Calculated properties

monoclinic Ga2O3, point defect W_Ga, charge 0, spin 3/2, on the Ga site with 6 O at a mean 2.00 Å, about Cs symmetry, nucleus: Ga with 6 O at 1.93 to 2.09 Å, 3.13 Å from the atom with the most spin, mean of 2 alike
functional: PBEsol on HSE06 geometries
⁶⁹Ga quadrupole coupling constant: 11.7 MHz
site spin magnetisation (Voronoi-cell integration): 0.017 electrons

ZrSi2(021) slab with one H atom substituted at the Zr site 4.6 Å below its Si-terminated surface, axes c < a < b, H sits at the side of the vacancy, whose formation is included
functional: r²SCAN+rVV10 on rescaled rev-vdW-DF2 geometries
remark: the same calculation in rev-vdW-DF2 missed its lab check on pure metals
energy to substitute H for Zr, with H from ½ H2(g) and Zr returned to Zr(s): 4.75 eV

bixbyite In2O3 [Ia-3, no. 206], point defect Au_In, charge +1, spin 1/2, on the In site with 6 O at a mean 2.18 Å, about Ci symmetry, nucleus: In with 6 O at 2.12 to 2.28 Å, 3.38 Å from the atom with the most spin, mean of 2 alike
functional: PBEsol on HSE06 geometries
remark: this charge is never the stable one; the isotropic part lacks core polarization
A_iso(¹¹⁵In): -48.5 MHz
axial hyperfine parameter b for indium-115 (with A∥ = a + 2b): -0.81 MHz

α-quartz SiO2, (Sn_Si + Al_Si) complex, charge 0, C1 symmetry, local vibrational mode: the only one, mostly of atoms other than the defect's Al, in a phonon gap
functional: r2SCAN
mode kinetic energy fraction on O at 1.74 Å from the defect's Al: 0.64
fraction of the mode's kinetic energy on a nearby Si atom: 0.19
proportion of the vibrational mode's kinetic energy localised on the aluminum of the defect: 0.07